Calculated properties

crystal  case  theory  remark  result
α-PbO2-type TiO2 with 1 La for Ti and 1 P for Ti in 16 formula units  lowest arrangement found, stress-free  PBEsol  the same calculation in r2SCAN+rVV10 missed its lab check; the rutile cell is partly reconstructed; the rutile cell can't hold a distortion that may lower it; the α-PbO2-type cell is partly reconstructed; these methods wrongly put other TiO2 phases below rutile; the α-PbO2-type cell's phonons weren't tested  energy relative to rutile -49.9 meV per formula unit
clean Cu(111)  Cl atom (bonded to 3 Cu of the surface) of the adsorbed product of the step BCl3 → BCl2* + Cl*, adsorbed at an areal density of 1.14/nm²  RPBE ΔSCF on r2SCAN+rVV10 geometries  not checked against measurements; the product may have lower forms  Cl 2p3/2 binding energy shift relative to Cl bonded to B in gas-phase BCl3 (work function of the adsorbate-free surface added) -3.75 eV
bare AlN (11-20) surface  neutral As atom on N's site, 1.07 nm² supercell  HSE06-D3(BJ)//r2SCAN+rVV10  its k-points omit Γ, so the gap may be too wide  calculated gap of the thin slab with its surface states (with As in the fifth atomic layer) 3.94 eV; highest occupied level of the slab (with As in the fifth atomic layer, relative to vacuum) -5.78 eV; lowest unoccupied level of the slab (with As in the fifth atomic layer, relative to vacuum) -1.84 eV
the aqueous cleavage of the Si-N bond of Si(NH2)3-NH2 (a cluster model of silicon nitride) by HF2⁻  6 further explicit waters, etchant at 1 mol/L, associative path  ωB97M-V/SMD//B3LYP-D4  this method missed its lab check  electronic energy of the reactant complex relative to the isolated reactants -63.5 kJ mol⁻¹; electronic energy ΔE of the first TS (formation of the silicon-fluorine bond) with the isolated reactants as zero -49.9 kJ mol⁻¹; ΔE_elec of the intermediate (adduct) vs. separated reactants -107.7 kJ mol⁻¹; ΔE_elec of the Si–N bond-breaking transition state TS2 vs. separated reactants -66.1 kJ mol⁻¹; electronic energy of the product complex relative to the isolated reactants -111.5 kJ mol⁻¹
(0001) face of low quartz (SiO2), initially adsorbate-free and closed by Si–O–Si linkages, with HCl adsorbed to an areal density of 7.0 nm⁻²  removal of one surface atom as H2O(g), 1.44 nm² surface cell  r2SCAN+rVV10  not checked against measurements; a rebuilt layer, which a real surface needn't reach; an upper bound  energy of removal at the most favourable site found, using surface ligands where any are needed 0.85 eV
w-AlN  C–vacancy defect pair (C_N–Va_Al), spin magnetic moments of 0 and 1 μB in charge states -2 and -3, respectively, metastable in charge state -2  HSE06  the pair isn't bound at some charges; such barriers missed their lab check, and real ones can be far lower  classical activation energy for electron capture at charge -2, from the CC diagram 1.34 eV; Marcus barrier for electron capture in charge state -2 1.36 eV; Marcus barrier for valence-band hole capture by the -3 charge state 2.39 eV
m-ZrO2  Ta–H defect pair (Ta_Zr–H_i), charge +1, spin 1/2, about C1 symmetry, nucleus: Zr with 7 O at 2.05 to 2.25 Å, 3.4 Å from the atom with the most spin  PBEsol on HSE06 geometries  hardly checked against measurements for such a metal; this charge is never the stable one; the isotropic part is numerically unsure by about 3 MHz; the isotropic part lacks core polarization  ⁹¹Zr isotropic hyperfine coupling constant -12.3 MHz
Ru atom dissolved interstitially in amorphous GeO2  total charge 0, sample mean over the set of cells  r2SCAN  a learned potential made the glass  atoms-in-molecules charge of Ru in the pre-migration state 0.90 e; total magnetisation at the starting point of the migration path 2 μB; distance between Ru and the closest neighboring atom in the initial configuration for migration 1.88 Å; distortion energy of the amorphous matrix in the initial state of migration 7.79 eV
Si(100)-(2×1) with the dangling bond of every dimer atom saturated by one F  Al atom (bonded to 2 C and Cl, and to F of the surface) of intact adsorbed AlMe2Cl, adsorbed at an areal density of 0.85/nm²  PBEsol ΔSCF on r2SCAN+rVV10 geometries  its lab check passed, but had no case like this; its calibration, in a metal, may not carry over; at best metastable, as a reacted form is lower  BE(Al 2p3/2) relative to E_vac of the surface prior to adsorption (single-line experimental calibration) 79.38 eV
amorphous InGaO_x (In/Ga = 1/5)  O atom (bonded to 3 Ga; 3.88 Å from the defect) at interstitial H (charge +1; as a hydroxyl; nearest metals Ga at 2.2 Å, Ga at 2.5 Å, In at 2.6 Å, Ga at 2.8 Å and Ga at 3.0 Å)  r2SCAN  such values missed their lab check; a learned potential made the glass  NQCC C_Q for ¹⁷O 4.87 MHz; asymmetry parameter η of the electric field gradient tensor 0.42
the aqueous cleavage of the Si-N bond of SiF3-NHSiH3 (a cluster model of silicon nitride) by HF  no further explicit waters, etchant at 1 mol/L, associative path  ωB97M-V/SMD//B3LYP-D4  this method missed its lab check; no saddle was found, so a constrained structure stands in for it  free energy of the second transition state (Si–N bond breaking) relative to the isolated reactants at 25 °C -13.9 kJ mol⁻¹
one Re atom on suspended single-layer 1H-MoSe2 with a vacancy cluster of one Mo plus three nearest-neighbour Se atoms, cut from the top face  adsorbed from above  r2SCAN+rVV10  -  Bader charge of Re 0.25 e; Re magnetic moment (Hirshfeld) 0.78 μB; total spin moment of the cell 1 μB; minimum Re–Se distance 2.42 Å; minimum Re–Mo distance 2.95 Å